Simulation summary

Task: estimate the PBEsol result for the (010) surface of InGaAl2N4 (Cm) (4.8 Å film).
Answer: electron affinity (EA) 4.2 eV

Task: estimate the PBEsol result for the (010) surface of Hg2ZnSTe2 (Imm2, no. 44) (slab thickness = 4.4 Å).
Answer: electron affinity (EA) 3.8 eV